Simulation summary

We ran rev-vdW-DF2 on a (100)-oriented NbPSe surface (space group Immm) (8.6 Å film) (remark: doubtful: it includes the strain energy of another functional's geometry) and found that its surface energy is 1.47 J/m².

When a (001)-oriented orthorhombic platinum silicide surface (6.0 Å film) is calculated with DFT-PBE, the surface energy is 1.39 J/m².

When a (001)-oriented HZO surface (space group P21) (15.8 Å film) is calculated with DFT-PBE, the surface energy is 2.02 J/m².

When a (001)-oriented Co2GeS2Se surface (space group P21) (11.1 Å film) is calculated with DFT-PBEsol, the surface energy is 0.93 J/m².

When a (010)-oriented CdHg2Te3 surface (space group Imm2) (6.9 Å film) is calculated with SevenNet-0 (machine-learned potential), the surface energy is 0.10 J/m².

When a (010)-oriented Hf2TaC3 surface (space group Immm) (9.1 Å film) is calculated with PET-OMAD-S (machine-learned potential), the surface energy is 1.87 J/m².

We ran PBEsol+D3(BJ) on the (11-20) surface of AgTlSe2 (space group R3m) (8.7 Å film) (remark: doubtful: it includes the strain energy of another functional's geometry) and found that its surface energy is 0.52 J/m².

We ran revPBE on the (11-20) surface of Sn2Si3C4Ge (space group P3m1) (3.4 Å film) (remark: doubtful: it includes the strain energy of another functional's geometry) and found that its surface energy is 0.82 J/m².

When a (11-20)-oriented alpha-zirconium surface (9.7 Å film) is calculated with PW91 (remark: doubtful: it includes the strain energy of another functional's geometry), the surface energy is 1.65 J/m². Measurements on Zr (α (hcp), P63/mmc) find a mean surface energy of 1.9 J/m².

We ran DFT-PBE on a (001)-oriented IrCo2 surface (space group C2/c) (8.3 Å film) and found that its surface energy is 2.21 J/m².

When the (010) surface of CoNiSi2 (space group Pmc21) (5.8 Å film) is calculated with DFT (LDA) (remark: doubtful: it includes the strain energy of another functional's geometry), the surface energy is 3.68 J/m².

We ran DFT-PBE on a (001)-oriented Hf2ZrCN2 surface (space group I4/mmm) (20.8 Å film) and found that its surface energy is 1.26 J/m².

We ran WC on a (11-20)-oriented CaCd2As2 surface (space group P-3m1) (6.6 Å film) (remark: doubtful: it includes the strain energy of another functional's geometry) and found that its surface energy is 0.83 J/m².

We ran PET-OMAD-S (machine-learned potential) on the (11-20) surface of TiTaCN (space group R3m) (6.1 Å film) and found that its surface energy is 3.31 J/m².

We ran DFT-PBE on a (100)-oriented zirconium titanate surface (space group I-4m2) (5.9 Å film) and found that its surface energy is 0.67 J/m².

When a (100)-oriented TiTaSi2 surface (space group Immm) (8.9 Å film) is calculated with PW91 (remark: doubtful: it includes the strain energy of another functional's geometry), the surface energy is 1.96 J/m².

When a (100)-oriented HgGeSe2 surface (space group Pmn21) (5.9 Å film) is calculated with PET-OMAD-S (machine-learned potential), the surface energy is 0.40 J/m².

We ran WC on a (11-20)-oriented lithium hexafluorohafnate surface (space group P-31m) (10.1 Å film) (remark: doubtful: it includes the strain energy of another functional's geometry) and found that its surface energy is 1.06 J/m².

We ran PET-OMat-S (machine-learned potential) on a (0001)-oriented dhcp aluminum surface (4.7 Å film) and found that its surface energy is 0.74 J/m². Experimentally, Al (fcc, Fm-3m) has a mean surface energy of 1.169 J/m² (polycrystal, ultrasonic measurement).

When a (11-20)-oriented aluminium oxide surface (space group R-3) (7.2 Å film) is calculated with CHGNet 0.3.0 (machine-learned potential), the surface energy is 1.34 J/m². In the lab, Al2O3 (phase not stated) shows a mean surface energy of 0.905 J/m² (polycrystal).

When a (001)-oriented CoPtNi surface (space group P2/m) (12.8 Å film) is calculated with DFT-PBE, the surface energy is 1.37 J/m².

When a (111)-oriented L12 MnNi3 surface (space group Pm-3m) (4.0 Å film) is calculated with MACE-MPA-0 (machine-learned potential), the surface energy is 1.71 J/m².

When a (100)-oriented SnSiO4 surface (space group Pmn21) (7.4 Å film) is calculated with TPSS (remark: doubtful: it includes the strain energy of another functional's geometry), the surface energy is 1.45 J/m².

When a (110)-oriented half-Heusler LuPtBi surface (9.4 Å film) is calculated with MACE-MPA-0 (machine-learned potential), the surface energy is 0.90 J/m².